{"compound": "3C-carborundum", "system": "Mn_Si defect, 3C, q=+1, S=1, ≈Td", "method": "DD-PBE0 on HSE06 geometries", "remark": "may be spin-contaminated", "net spin magnetization summed over all C sites [electrons]": -0.57, "net spin magnetization summed over all Mn sites [electrons]": 2.44, "net spin magnetization summed over all Si sites [electrons]": 0.13}